DFT results

| formula | space group | functional | width of the photon-energy range with hyperbolic dispersion [eV] | mean imaginary part of the interband dielectric function from 800 to 2500 nm |
|---|---|---|---|---|
| SrPd9Pt3 | C2/m | DFT-r2SCAN | 0.00 | 57 |